trigonal SrMnIrO₆ (P312) by r2SCAN+U => ΔHf -1.8 eV per atom